Computed values

Au4SnSiSb2 [Imma] by HISS → DOS within ~0.4 eV of EF 0.350 states/eV per atom
tetragonal SrPd2GaSi [P4/nmm], neutral Vac_Si center, 40-atom cell by DFT-PBEsol → DOS within ~0.4 eV of EF 0.529 states/eV per atom
cubic TaTi3C4 [Pm-3m], B_C center (next to 2 Ta and 4 Ti), 1 in 16 by DFT-PBEsol → DOS within ~0.4 eV of EF 0.246 states/eV per atom
Y8CuTe4Se3 [R-3m] by r2SCAN+SOC → DOS within ~0.4 eV of EF 0.441 states/eV per atom
Cu2Sb-type MnAlGe [P4/nmm], Ru substituting for Mn, 1 in 8 by r2SCAN+rVV10 → DOS within ~0.4 eV of EF 0.388 states/eV per atom, spin polarization near the Fermi level 11.97 %, net μ_spin per cell 17.36 Bohr magnetons, maximum local spin moment 2.783 Bohr magnetons
cubic CaYAgCu [F-43m] by DFT (LDA) → DOS within ~0.4 eV of EF 0.712 states/eV per atom
MnAl6 [Cmcm], In substituting for Mn, 1 in 4 by AM05 → DOS within ~0.4 eV of EF 0.414 states/eV per atom
orthorhombic Ti5Ge3 [Fmmm], neutral Vac_Ge center (10-fold site), 32-atom cell by DFT-PBEsol → DOS within ~0.4 eV of EF 1.094 states/eV per atom
trigonal Sc3ZnAl3Ge2 [P31m], neutral Sc_i center, 27-atom cell by EV93 → DOS within ~0.4 eV of EF 0.527 states/eV per atom
Nb2MoRu4Ag [P4/mmm] by DFT-r2SCAN → DOS within ~0.4 eV of EF 0.771 states/eV per atom
Cu3Au-type Ni3Sn by AM05 → DOS within ~0.4 eV of EF 0.892 states/eV per atom
La2AuAl7 [P4mm], Pb substituting for Al (site 2 of 5), 1 in 28 by optB88-vdW → DOS within ~0.4 eV of EF 0.426 states/eV per atom
tetragonal NbMo11Al4 [I-42m], neutral Nb_Mo center (site 1 of 3), 32-atom cell by DFT-r2SCAN → DOS within ~0.4 eV of EF 0.384 states/eV per atom
trigonal NbSnS2Se2 [P-3m1], Sb_Sn center, 1 in 4 by DFT (LDA) → DOS within ~0.4 eV of EF 0.389 states/eV per atom
monoclinic Ta2PdS6 [C2/m], Si_S center (site 3 of 3), 1 in 18 by HSE06+D3(BJ) → DOS within ~0.4 eV of EF 0.177 states/eV per atom
trigonal Zr3PtNi2Zn3 [P31m], neutral Zr_Ni center, 27-atom cell by DFT-PBEsol → DOS within ~0.4 eV of EF 0.697 states/eV per atom
HfNbSe3Te [Pm] by BEEF-vdW → DOS within ~0.4 eV of EF 0.515 states/eV per atom
tetragonal ScTa2Al4 [I4/mmm] by DFT-PBEsol → DOS within ~0.4 eV of EF 0.477 states/eV per atom
orthorhombic TiRh6Al5 [Cmmm], neutral Vac_Al center (site 1 of 3), 36-atom cell by DFT-r2SCAN → DOS within ~0.4 eV of EF 0.294 states/eV per atom
MnAsSe4, sheet by DFT-HSE06 → DOS within ~0.4 eV of EF 0.237 states/eV per atom, spin polarization near the Fermi level 2.84 %, maximum local spin moment 3.525 Bohr magnetons
tetragonal Sc5FeZn4 [P4/mmm], Cd_Zn center (next to 8 Sc and 6 Zn), 1 in 16 by DFT-r2SCAN → DOS within ~0.4 eV of EF 0.697 states/eV per atom
Nb6Mo5Mn [Immm] by vdW-DF3-opt1 → DOS within ~0.4 eV of EF 0.691 states/eV per atom
Sn3Se4, Ga_Sn center (site 1 of 2) in a sheet, 1 in 12 by SCAN+rVV10 (remark: doubtful: the cells may differ in a second way, such as a distortion that only some of them made, so their differences needn't come from the stated change) → DOS within ~0.4 eV of EF 0.230 states/eV per atom
Ta11Nb [C2/m], neutral Ta vacancy (site 2 of 5), 36-atom cell by r2SCAN+SOC → DOS within ~0.4 eV of EF 1.252 states/eV per atom